First-principles data

With r2SCAN meta-GGA, we obtain for the 11 O atoms (those within 4 Å of the defect) at interstitial H (charge -1; as H on metal; nearest metals Ga at 1.6 Å, In at 2.5 Å, In at 2.5 Å, Zn at 2.6 Å and Ga at 2.6 Å) in amorphous InGaZnO4 of low density (5.53 g/cm³) (remark: not checked against measurements; a learned potential made the glass; usually not the lowest form at this charge; without the cell's charged background, about 0.2 eV higher per unit of positive charge) a mean initial-state O 1s binding-energy shift (relative to the same atoms without the defect) of -0.27 eV.